{"formula": "amorphous Al2O3 with 7.2 OH/nm²", "case": "reaction O-H* + MoF6 → O-MoF5* + HF at a full inhibitor layer of ethanol (bound by EtOH + OH* → C2H5O* + H2O; 5.4 per nm²), less one molecule per cell,, 1.11 nm² surface unit cell", "xc": "r2SCAN+rVV10", "remark": "not checked against measurements; one patch of a glass that a learned potential made; the slab has a lower form", "transition-state destabilization by the inhibitor (positive if raised), inhibited minus uninhibited surface at their respective best sites [eV]": 1.04}